DFT results

amorphous HfO2 with 6.7 OH per nm², reaction O-H* + HfCp(NMe2)3 → O-Hf(C5H5)(NMe2)2* + HNMe2 (HfCp(NMe2)3 = (cyclopentadienyl)tris(dimethylamido)hafnium) at a full inhibitor layer of pyrrole (bound by pyrrole + OH* → C4H4N* + H2O; 3.3 per nm²), 1.19 nm² cell by r2SCAN+rVV10 (remark: one patch of a glass that a learned potential made) → reacting H-N distance at the transition state 1.20 Å, reacting Hf-O distance at the transition state 3.38 Å, reacting O-H distance at the transition state 1.30 Å, reacting Hf-N distance at the transition state 2.16 Å
amorphous TiO2 with 4.1 OH per nm², reaction O-H* + Hf(NMe2)4 → O-Hf(NMe2)3* + HNMe2 (Hf(NMe2)4 = tetrakis(dimethylamido)hafnium) at a full inhibitor layer of butylphosphonic acid (bound by BuPO3H2 + OH* → PC4H10O3* + H2O; 3.4 per nm²), less one molecule per cell,, 1.46 nm² cell by r2SCAN+rVV10 (remark: an unconfirmed saddle; one patch of a glass that a learned potential made; the reference layer relaxed to a lower form) → reacting H-N distance at the transition state 1.59 Å, reacting Hf-O distance at the transition state 3.56 Å, reacting O-H distance at the transition state 1.10 Å, reacting Hf-N distance at the transition state 2.24 Å
amorphous Si3N4 with 4.3 NH2 and 4.3 NH per nm², reaction N-H* + Hf(NEtMe)4 → N-Hf(NEtMe)3* + HNEtMe (Hf(NEtMe)4 = tetrakis(ethylmethylamido)hafnium) at a full inhibitor layer of butanal (bound by butanal → C4H8O*; 0.9 per nm²), 1.16 nm² cell by r2SCAN+rVV10 (remark: one patch of a glass that a learned potential made; the slab has a lower form) → shorter reacting H-N distance at the transition state 1.25 Å, longer reacting H–N bond distance at the saddle point 1.36 Å, shorter reacting Hf-N distance at the transition state 2.27 Å, longer reacting Hf–N bond distance at the saddle point 2.50 Å